Q: What does RPBE//rev-vdW-DF2 give for the surface reaction cyclo[CCCCHCH]* → CCHCHCC* over the Si/Ti-terminated (0001) plane of Ti5Si3 (remark: the program warned about an electronic state)?
A: The activation barrier relative to the adsorbed reactant is 1.34 eV.

Q: What does harmonic transition-state theory on RPBE//rev-vdW-DF2 give for HI* → H* + I* on Br-precovered Mo(110) (6.2 Br/nm²) (simulation cell of 1.12 nm² in the surface plane) (remark: any barrier to entering the layer is left out; the saddle is mainly another motion than the bond's breaking)?
A: The log10(reaction probability per collision from the gas) at 300 °C, site blocking by the layer ignored is -4.6.